GFN1-xTB (tight binding) predicts that trigonal Al2InP3 [P3m1, trigonal] (-3.6% biaxial strain in the (0001) plane) has an energy relative to the unstrained cell of 27.38 meV/atom and a mean in-plane stress, positive in tension of -5.530 GPa.
GGA-PBEsol predicts that cubic BIn3P4 [P-43m, cubic] (remark: without LO-TO splitting) has a highest zone-center phonon frequency of 543 cm-1.
HSEsol predicts that orthorhombic Ge2O8SiZr [Cmm2, orthorhombic] has a theoretical band gap of 4.32 eV.
TPSS predicts that orthorhombic Ge2Si4W3 [Fmm2, orthorhombic] (+1.6% biaxial strain in the (010) plane) (remark: doubtful) has a density of states within about 0.2 eV of the Fermi level of 0.139 states/eV per atom.
MACE-MPA-0 (machine-learned potential) predicts that monoclinic Ag2Cu3InSn2 [Pm, monoclinic] has a bulk modulus of 60 GPa.
r2SCAN meta-GGA gives orthorhombic Mg3Se2SnTe2 [Pmmm, orthorhombic] a formation energy of -0.91 eV/atom.
GGA-PBEsol gives InGa2As2Sb [I-4m2] (+1.2% shear strain between [110] and [001]) an energy relative to the unstrained cell of 0.473 meV/atom and a shear stress of 0.482 GPa.
PBE+D3(BJ) gives monoclinic InSb3SeTe5 [Cm, monoclinic] a volume of 30.1 Å³/atom.
r2SCAN meta-GGA gives MnP-type WP [Pnma] a density of states within about 0.2 eV of the Fermi level of 0.375 states/eV per atom.
r2SCAN meta-GGA predicts that InGa5P5As [P3m1] (+2% uniaxial strain along [0001]) has a theoretical smallest direct gap of 1.001 eV.
DFT-LDA predicts that rhombohedral AgSeTeTi [R3m, rhombohedral] (at 8 GPa) has a density of states within about 0.2 eV of the Fermi level of 0.668 states/eV per atom and a mean Fermi velocity of 3.648 10⁵ m/s.
GFN1-xTB (tight binding) gives cubic AlGa3N4 [P-43m, cubic] (-1% uniaxial strain along [111]) a volume of 12.7 Å³/atom.
r2SCAN meta-GGA gives Cd2GaIn3O8 [R-3m] a formation energy of -1.75 eV/atom.
GGA-PBE predicts that rhombohedral GaInPSb [R3m, rhombohedral] has a volume of 28.4 Å³/atom.
TPSS predicts that hexagonal Co6MoW [P-6m2, hexagonal] (remark: doubtful: it includes the strain energy of another functional's geometry) has a formation energy of -0.07 eV/atom.
PBE+D3 predicts that β-GaS [P63/mmc] (-0.75% biaxial strain in the (0001) plane) has an energy relative to the unstrained cell of 1.222 meV/atom and a mean in-plane stress, positive in tension of -1.007 GPa.
optB88-vdW predicts that InAl3As4 [R3m] (+1.6% biaxial strain in the (0001) plane) has a theoretical smallest direct gap of 0.703 eV.
GGA-PBEsol predicts that monoclinic GeNi3PtSi3 [Pm, monoclinic] (+1.2% uniaxial strain along [010]) has a longest distance from Pt to its first shell of neighbours of 2.776 Å and a mean transverse strain of -0.456 %.
PBE+D3(BJ) gives rhombohedral MgO5Zn4 [R3m, rhombohedral] a mean electron effective mass of 0.17 m_e.
optB86b-vdW gives hexagonal BCRu [P63mc, hexagonal] a density of states within about 0.2 eV of the Fermi level of 0.582 states/eV per atom.
LDA (VWN) predicts that Janus SSeSn (-1.5% biaxial strain in the (0001) plane) has a mean electron effective mass of 0.30 m_e.
GGA-PBE gives rhombohedral Bi2FeO6Ru [R3, rhombohedral] a net magnetic moment of 0.40 μB/atom.
DFT-LDA predicts that tetragonal thallium gallium disulfide [I4/mcm, tetragonal] has a mean electron effective mass of 0.30 m_e.
MACE-MPA-0 (machine-learned potential) gives rhombohedral Ga2InO6Sc [R3, rhombohedral] (-1.5% biaxial strain in the (0001) plane) a volume of 11.1 Å³/atom.